Calculated properties

r2SCAN+rVV10 predicts that monoclinic C₃H₄BrCdN₃S (space group P2₁/c) has a single-crystal elastic constant C44 of 11.6 GPa, a single-crystal elastic constant C55 of 6.6 GPa, a single-crystal elastic constant C66 of 0.3 GPa, a single-crystal elastic constant C15 of 6.2 GPa, a single-crystal elastic constant C25 of 3.2 GPa and a single-crystal elastic constant C35 of 2.5 GPa.